First-principles data

| formula | space group | case | theory | remark | result |
|---|---|---|---|---|---|
| Y₃Zn₄Ga₄ | C2/m, No. 12 | V_Zn⁰, 33-atom cell | SOGGA | - | D(E) averaged from about 0.4 eV below to about 0.4 eV above EF 0.376 states/eV per atom |
| YGa₃ | R3̄m, No. 166 | - | WC | - | D(E) averaged from about 0.4 eV below to about 0.4 eV above EF 0.339 states/eV per atom |
| Sr₂PdZn | R3m, No. 160 | Pd_Zn⁰, 28-atom cell | HSE06 | - | D(E) averaged from about 0.4 eV below to about 0.4 eV above EF 0.506 states/eV per atom |
| Sc₃Si₅ | P31m, No. 157 | Hᵢ⁰, 24-atom cell | rMS-RPBEl | - | D(E) averaged from about 0.4 eV below to about 0.4 eV above EF 0.265 states/eV per atom |
| Pt₂Al | Pnma, No. 62 | - | TM | - | D(E) averaged from about 0.4 eV below to about 0.4 eV above EF 0.368 states/eV per atom |
| Ca2La2Ru | P2/m | Ni substituting for Ru, 1 in 6 | HSE06 | - | D(E) averaged from about 0.4 eV below to about 0.4 eV above EF 0.777 states/eV per atom |
| FeCo₂NiSe₆ | R3, No. 146 | Mg_Co (site 2 of 2), 1 in 6 | PBEsol | - | D(E) averaged from about 0.4 eV below to about 0.4 eV above EF 0.689 states/eV per atom; spin polarization near EF -5.11 %; net spin magnetization integrated over the cell 2.198 Bohr magnetons; max. atomic spin moment ms 1.466 Bohr magnetons |
| LiIn₂BiSe₂ | I4̄m2, No. 119 | - | PBEsol | doubtful | D(E) averaged from about 0.4 eV below to about 0.4 eV above EF 0.119 states/eV per atom |
| Ca₄AuAg₂ | R3̄m, No. 166 | - | r2SCAN | - | D(E) averaged from about 0.4 eV below to about 0.4 eV above EF 0.654 states/eV per atom |
| Nb2V3Tl | Amm2 | - | HISS+SOC | - | D(E) averaged from about 0.4 eV below to about 0.4 eV above EF 0.475 states/eV per atom; energy relative to the composition-weighted average of V₅Tl and Nb₅Tl in their Cmmm forms 23.43 meV per atom |
| Zr₂MnZn | P4/mmm, No. 123 | Zr_Zn⁰, 32-atom cell | PBEsol | - | D(E) averaged from about 0.4 eV below to about 0.4 eV above EF 0.968 states/eV per atom |
| ZrAgZnSn | Pmmm, No. 47 | Ta_Zr, 1 in 8 | HSE06 | - | D(E) averaged from about 0.4 eV below to about 0.4 eV above EF 0.289 states/eV per atom |